First-principles data

Formula & Space group & System & Functional & Remark & Result \\
\hline
RhPtCu$_{2}$ & No. 160 & - & HSE06 hybrid DFT & - & density of states within about 0.2 eV of the Fermi level 0.615 states/eV per atom; mean Fermi velocity 4.955 10⁵ m/s \\
HfZrSSe$_{3}$ & No. 164 & bismuth dopant on a hafnium site, 1 out of 8 & r²SCAN+D3(BJ) & - & substitution energy 4.85 eV \\
Rb$_{2}$CdF$_{2}$Cl$_{2}$ (100) surface & No. 139 & slab thickness = 11.4 Å & DFT-LDA & - & ionization energy 6.04 eV \\
ScHfAg & - & film, in (001) orientation,, thickness ≈ 12 Å, indexed as {001} in the underlying tetragonal cell, Y substituted for the outermost Sc & optB86b-vdW & - & work function 3.77 eV \\
Ag$_{4}$Cu & - & film, in (001) orientation,, thickness ≈ 11 Å, indexed as {103} in the underlying tetragonal cell, Pd substituted for the outermost Ag & BEEF-vdW & - & computed band gap 0.00 eV \\
HfCoSn & No. 190 & neutral tin-on-cobalt antisite (10-fold site), 36-site supercell & HISS & - & density of states within about 0.4 eV of the Fermi level 0.214 states/eV per atom \\
RhPd5 & P4/mmm & (101) surface, 10.6 Å film & MS-B86bl & - & work function 4.61 eV \\
Rb$_{2}$PdF$_{6}$ (111) surface & No. 225 & slab thickness = 9.9 Å & sX-LDA & - & computed smallest direct gap 5.294 eV \\
VFePt$_{2}$ & No. 123 & - & SOGGA & doubtful & density of states within about 0.4 eV of the Fermi level 0.853 states/eV per atom; spin polarisation near the Fermi level -76.12 %; largest spin moment on one atom 2.540 μB \\
W$_{2}$TiVO$_{8}$ & No. 44 & - & AM05 & - & density of states within about 0.4 eV of the Fermi level 0.509 states/eV per atom \\
Sr$_{2}$SnF$_{8}$ & No. 12 & - & HSE06 hybrid DFT & - & computed widest gap near the Fermi level 6.928 eV; computed gap between filled and empty levels 6.928 eV \\
Y$_{5}$Co$_{2}$Pt & No. 69 & iron dopant on a cobalt site, 1 out of 8 & DFT (PBEsol) & - & lattice constant a 10.05 Å; lattice constant b 9.964 Å; lattice constant c 14.08 Å; mean distance from the doped site to its nearest neighbour 2.171 Å; change in volume per atom 0.060 % \\
Ni$_{2}$AuInSb (11$\bar{2}$0) surface & No. 156 & slab thickness = 4.2 Å & r2SCAN meta-GGA & - & work function 4.59 eV \\
SrCuGaN (100) surface & No. 129 & slab thickness = 15.0 Å & HSE06 hybrid DFT & - & work function 2.68 eV \\
Pb$_{4}$Si$_{4}$Ge$_{3}$C$_{5}$ & No. 44 & - & DFT-LDA & - & density of states within about 0.4 eV of the Fermi level 0.242 states/eV per atom \\
Ta$_{3}$CrAl$_{2}$C$_{2}$ & No. 156 & neutral missing chromium atom, 32-atom host supercell, chemical potentials taken from the elemental phases & SevenNet-0 (machine-learned potential) & - & formation energy 2.22 eV \\